According to PBEsol on HSE06 geometries, F on O's site next to N on O's site in HfO2 (space group Pca21) (charge -1, spin 1/2, on the O site with 3 Hf at a mean 2.10 Å and the O site with 4 Hf at a mean 2.18 Å, about C1 symmetry, nucleus: Hf with 7 O at 2.06 to 2.25 Å, 3.15 Å from the atom with the most spin) (remark: this charge is never the stable one; the electron may be partly the host's own) has a net spin on the atom (in its Voronoi cell) of 0.203 electrons.
According to DD-PBE0 on HSE06 geometries, the C-F pair (C_Si–F_C) in 4H-carborundum (space group P6_3mc, No. 186) (4H polytype, charge 0, spin 1/2, on the hexagonal site of Si and the quasi-cubic site of C, about Cs symmetry, nucleus: Si with 4 C at 1.89 to 1.93 Å, 3.02 Å from the atom with the most spin, mean of 2 alike) has a net spin on the atom (in its Voronoi cell) of 0.014 electrons.